With r²SCAN (VASP, on a learned potential's structure, mesh: 4), we obtain for Si hopping along Si²⁺-O-Si⁴⁺ at a Si(110)/SiO2 interface, model A (across 2: Si-O-Si 128°) a migration barrier of 1.58 eV.

Calculations on the boron diffusion step along Si⁰–Si¹⁺–O in SiO2/Si(110) interface model A (entry 18, d(Si–Si) = 2.39 Å, ∠Si–O–Si = 139°) at strain ε = -1.2% with HSE06 (VASP, on a learned potential's structure, mesh: 2) yield a migration barrier of 1.61 eV.